First-principles data

compound; symmetry; case; theory; cleaving energy [J m-2]
ordered GaTe0.5Se0.5; #186; 2D slab, 1 layer; PBE+D3(BJ); 0.31